Simulation summary

Nb3S4 (P63/m), Ir substituting for Nb, 1 in 12 | GFN1-xTB (tight binding) | electronic density of states near the Fermi level (within about 0.4 eV) 0.956 states/eV per atom
Ti3Pt (Pm-3n), Y substituting for Pt, 25% Y | PBEsol+DMFT | largest long-lived d-shell local moment in the paramagnetic state 0.208 μ_B | maximum equal-time d-shell moment 1.655 μ_B
Sc4PdNi2Ag (R-3m) | r²SCAN | a-axis lattice constant 4.605 angstrom | c 22.59 angstrom
WV3SeTe7 (Cm) | DFT-LDA | electronic density of states near the Fermi level (within about 0.4 eV) 0.541 states/eV per atom | spin polarisation of the electronic states near the Fermi level -11.58 % | largest single-site spin moment (m_max) 0.781 μ_B
WMo2CrN4 (P3m1), Sn atom occupying a Cr lattice site (Sn_Cr) (site 1 of 2), doped with 16.7% tin | GGA-PBEsol (remark: doubtful) | a-axis lattice constant 2.826 angstrom | c 22.38 angstrom | average bond length at the dopant site (6 nearest neighbors) 2.255 angstrom | volume change per atom 2.962 %
Fe3Co3Pt2Ni2 (P4mm), neutral Co antisite on the Pt site (Co_Pt) (next to 8 Ni and 4 Pt), supercell size: 40 atoms | GGA-PBEsol | average outward displacement of the defect's nearest neighbors -0.073 angstrom | largest displacement of a host atom 0.180 angstrom
Mg4AgAu5InHg (P2/m) | GAM | cell volume per atom 19.6 Å³ per atom
Sr2Cu(101) surface (I4/mcm), film 7.7 angstroms in thickness | GGA-PBEsol | surface energy γ 0.44 J/m²
TiIrCo2 (P4/mmm), neutral Ti vacancy (V_Ti), supercell size: 32 atoms | r²SCAN | average outward displacement of the defect's nearest neighbors -0.080 angstrom | largest displacement of a host atom 0.152 angstrom
V12Cr2FeRu (I4/mmm) | r²SCAN | cell volume per atom 12.7 Å³ per atom
Sn3Ge4 (Cm), neutral Sn vacancy (V_Sn) (site 1 of 6), 42-site supercell, μ_Ge at the Ge-rich limit | BEEF-vdW (remark: doubtful: it includes the strain energy of another functional's geometry) | defect formation enthalpy ΔHf -0.24 eV
Nb2Te(001) surface (C2/m), film 9.5 angstroms in thickness | r²SCAN | surface energy γ 0.39 J/m²
Ta2W3Mo3 (Pmm2), neutral Ta vacancy (next to 4 Mo, 4 Ta and 6 W), 32-atom cell | r²SCAN | average outward displacement of the defect's nearest neighbors -0.029 angstrom | largest displacement of a host atom 0.077 angstrom
MoSTe (Pmmn), sheet, 2 layers | r²SCAN+D3(BJ) | electron affinity 4.12 eV
magnesium hexafluorostannate(11-20) surface (R-3), film 10.6 angstroms in thickness | GGA-PBEsol | E_vac − E_VBM 9.49 eV
L12 Pt3In (Pm-3m) | r²SCAN | electronic density of states near the Fermi level (within about 0.4 eV) 0.681 states/eV per atom